DFT results

At the PET-OMat-S (machine-learned potential) level, the (11-20) surface of ordered CdS0.8Se0.2 [R3m, No. 160] (6.3 Å thin film) shows a surface energy γ of 0.35 J/m2.
At the GGA-PBEsol level, the (100) surface of Mo2 Ta1 [Fmmm, No. 69] (6.3 Å thin film) shows a surface energy γ of 3.68 J/m2.
According to PET-OMat-S (machine-learned potential), the (110) surface of antifluorite dimagnesium silicide (6.7 Å thin film) has a surface energy γ of 0.82 J/m2.
According to SCAN, the (110) surface of B1 yttrium(III) nitride (3.5 Å thin film) (remark: doubtful: it includes the strain energy of another functional's geometry) has a surface energy γ of 1.81 J/m2.
According to r²SCAN, the (110) surface of fcc titanium (11.5 Å thin film) has a surface energy γ of 2.02 J/m2. Experimentally, Ti (phase not stated) has a mean surface energy of 1.69 J/m² (at melting point).
According to GGA-PBE, the (10-10) surface of N3 Nb1 Ta2 [P-62m, No. 189] (13.5 Å thin film) (remark: doubtful: it includes the strain energy of another functional's geometry) has a surface energy γ of 3.25 J/m2.
At the PET-MAD-S 1.6 (machine-learned potential) level, the (100) surface of C1 Ru2 Si1 [P2_1, No. 4] (4.4 Å thin film) shows a surface energy γ of 2.00 J/m2.
At the GGA-PBEsol level, the (11-20) surface of Ni2 Pd1 [P-3m1, No. 164] (3.9 Å thin film) shows a surface energy γ of 2.23 J/m2.
According to PBE+D3(BJ), the (0001) surface of Ga13C2 [R-3m] (11.9 Å film) (remark: doubtful: it includes the strain energy of another functional's geometry) has a surface energy γ of 1.26 J/m2.
According to GGA-PBE, the (010) surface of ordered AlP0.5As0.5 [Cm, No. 8] (7.9 Å thin film) has a surface energy γ of 0.78 J/m2.
According to r²SCAN, the (110) surface of dilithium metasilicate [Cmc2_1, No. 36] (9.3 Å thin film) has a surface energy γ of 1.08 J/m2.
According to MACE-MPA-0 (machine-learned potential), the (100) surface of Fe5 Mn1 [P2/m, No. 10] (4.8 Å thin film) has a surface energy γ of 2.74 J/m2.
At the WC level, the (010) surface of wolframite-type ScTaO4 [P2/c] (5.7 Å film) (remark: doubtful: it includes the strain energy of another functional's geometry) shows a surface energy γ of 0.98 J/m2.
At the r²SCAN level, the (11-20) surface of ordered In0.6Al0.4As [R3m, No. 160] (6.3 Å thin film) shows a surface energy γ of 0.68 J/m2.
At the r²SCAN level, the (10-10) surface of Cl3 Fe1 Rb1 [P6_3/mmc, No. 194] (12.2 Å thin film) shows a surface energy γ of 0.12 J/m2.
At the GGA-PBEsol level, the (010) surface of Al3 Co1 Ni2 [P2_1/m, No. 11] (8.0 Å thin film) shows a surface energy γ of 1.93 J/m2.